Computed values

PBE0 run on K2CuNbS4 (Fddd) finished: theoretical least direct gap = 3.95 eV